DFT (PBEsol) predicts that Pb3S2Se in Cmmm has a direction-averaged hole mass mh (harmonic mean) of 0.122 mₑ. DFT (PBEsol) predicts that ScPb2TaO6 in Pmm2 ((001) biaxial strain, ε = +2%) has a direction-averaged hole mass mh (harmonic mean) of 0.706 mₑ, an E(ε) − E(0) of 9.178 meV per atom and an average in-plane normal stress (+ tensile, − compressive) of 5.511 GPa.